orthorhombic GaRhS in #31 / WC / calculated band gap: 0.35 eV
Fe3Ge in Fm-3m, +2.4% uniaxial strain along [111] / r2SCAN (remark: without LO-TO splitting) / highest phonon wavenumber at q = 0 (without LO–TO splitting): 285 1/cm
rhombohedral AlTe in #166, biaxial ε∥ = -1.5%, (0001) plane / r2SCAN+D3(BJ) / atomic volume: 30.6 Å³ per atom
tetragonal Zn3WTi4 in #123 / HSE06 / calculated band gap: 0.00 eV